DFT results

According to DFT (PBEsol), W substituting for Si at the Σ5 (310)[001] symmetric tilt grain boundary in fluorite CoSi2 (1.12 solute atoms per nm²) (remark: not checked against measurements; a lower structure may exist) has a segregation energy from the same sort of site in bulk CoSi2 (negative if bound) at the most stable site of -0.57 eV.